PBEsol ΔSCF on r²SCAN+rVV10 geometries run on bare monoclinic HfO2(001), surface Hf atom (bonded to 6 O and H; 1.0 Å below the adsorbate-free surface's top heavy atom) beside reacted SiHMe3 (split into C3H9Si (on Hf and O) and H (on Hf)), coverage 0.95 per nm² (remark: its lab check passed, but had no case like this; the surface is metastable, as it has a lower form; other products may be lower; less sure for a transition metal in a compound) finished: XPS chemical shift of Hf 4f7/2 from the substrate component = -0.24 eV